With r2SCAN, we obtain for hexagonal Sn₂Al₃CoZr₃ (P6̄2m) a 450 nm reflectance of 49 %, a 550 nm reflectance of 49 %, a 633 nm reflectance of 53 % and a 650 nm reflectance of 54 %. With r2SCAN, we obtain for orthorhombic ZnNiCa (Imma) a 450 nm reflectance of 56 %, a 550 nm reflectance of 57 %, a 633 nm reflectance of 58 % and a 650 nm reflectance of 58 %. With r2SCAN, we obtain for V4Mn2Fe3 (P-3m1) a 450 nm reflectance of 51 %, a 550 nm reflectance of 49 %, a 633 nm reflectance of 52 % and a 650 nm reflectance of 52 %. Calculations on tetragonal Zn₄Au₃CuLa₂ (P4̄m2) with r2SCAN yield a 450 nm reflectance of 59 %, a 550 nm reflectance of 57 %, a 633 nm reflectance of 66 % and a 650 nm reflectance of 67 %. With r2SCAN+rVV10, we obtain for rhombohedral Y₈AsTe₄Se₃ (R3̄m) a 450 nm reflectance of 18 %, a 550 nm reflectance of 28 %, a 633 nm reflectance of 47 % and a 650 nm reflectance of 51 %. Calculations on tetragonal PtPd₂Ba₄ (I4̄2d) with r2SCAN yield a 450 nm reflectance of 42 %, a 550 nm reflectance of 31 %, a 633 nm reflectance of 42 % and a 650 nm reflectance of 45 %. Calculations on monoclinic SnY₆Te₂Se₃ (C2/m) with r2SCAN+rVV10 yield a 450 nm reflectance of 34 %, a 550 nm reflectance of 30 %, a 633 nm reflectance of 32 % and a 650 nm reflectance of 32 %. Calculations on monoclinic InLaCa₂Te₄ (P2/m) with r2SCAN+rVV10 yield a 450 nm reflectance of 33 %, a 550 nm reflectance of 31 %, a 633 nm reflectance of 30 % and a 650 nm reflectance of 30 %. With r2SCAN, we obtain for orthorhombic Sn₂InRh₂NiLa₃ (Amm2) a 450 nm reflectance of 50 %, a 550 nm reflectance of 53 %, a 633 nm reflectance of 55 % and a 650 nm reflectance of 56 %. Calculations on LaIr2SnAs (P4/nmm) with r2SCAN yield a 450 nm reflectance of 43 %, a 550 nm reflectance of 40 %, a 633 nm reflectance of 47 % and a 650 nm reflectance of 48 %. Calculations on HoRuB4 (Pbam) with r2SCAN yield a 450 nm reflectance of 44 %, a 550 nm reflectance of 42 %, a 633 nm reflectance of 43 % and a 650 nm reflectance of 43 %. Calculations on orthorhombic Sn₂GaIn₈ (Immm) with r2SCAN yield a 450 nm reflectance of 87 %, a 550 nm reflectance of 87 %, a 633 nm reflectance of 86 % and a 650 nm reflectance of 86 %.